DFT results

Task: estimate the HISS result for near-interface V_O for SiO₂ on the polar c-plane faces of 4H-SiC (0.9 Å into the a-SiO₂ from interface 1, (0001) Si face of 4H-SiC in contact with SiO₂) (remark: one site in one model; the same calculation in HSE06 missed its lab check).
Answer: defect level (+2/0) above EV of 4H-SiC 0.67 eV